DFT results

formula & case & method & remark & result \\
\hline
Pnma SrRuO3(100) on P42/mnm SnO2(100) & - & r2SCAN+rVV10 with HSE06 band edges & this method failed a lab check: a barrier's change between two metals on one substrate & φ$_{Bn}$ 0.00 eV; φ$_{Bp}$ 2.85 eV \\
junction between Mg$_x$Zn$_{1-x}$O (x = 0.1875) and ZnO, (0001) orientation, at the in-plane lattice constant of GaN & - & HSE06 with spin–orbit coupling & this method failed a lab check: barrier for holes & valence band offset of the first layer with respect to the second layer -0.139 eV \\
MoSi$_2$N$_4$/GeS bilayer & - & r2SCAN+rVV10 with HSE06 band edges & - & conduction band offset of the top layer with respect to the bottom layer -0.500 eV \\
cubic TiNiSn (100) with a CsCl-type PrMg (100) overlayer & - & r2SCAN+rVV10 with HSE06 band edges & this method failed a lab check: a barrier's change between two metals on one substrate; 4f levels left out & φ$_{Bn}$ -0.01 eV; φ$_{Bp}$ 0.61 eV \\
La in place of Si at the interface of SiO2 on Si(111), abrupt model & 0.49×10¹⁴ per cm² & r2SCAN & an idealized interface; this method failed its lab check & interface segregation energy E$_{seg}$ with respect to bulk Si -3.31 eV \\
monoclinic ZrSe$_3$ (001)/trigonal ZrSe$_2$ (0001) & - & r2SCAN+rVV10 & - & work of separation 0.27 J/m^2; shortest interatomic distance across the interface 3.52 Å; dipole potential step across the interface -0.10 eV \\
α-Co$_2$Si (100)/cubic Si (111) & - & r2SCAN+rVV10 & - & shortest interatomic distance across the interface 2.24 Å \\
junction between β-AlIn$_x$Ga$_{1-x}$O$_3$ (x = 0.5) and β-(Al$_x$In$_{1-x}$)$_2$O$_3$ (x = 0.75), (010) orientation, at the in-plane lattice constant of β-AlIn$_{0.5}$Ga$_{0.5}$O$_3$ & - & a dielectric-dependent hybrid with spin–orbit coupling & - & conduction band offset of the second layer with respect to the first layer 0.728 eV; calculated E$_g$(first layer) 5.136 eV; calculated E$_g$(second layer) 6.024 eV \\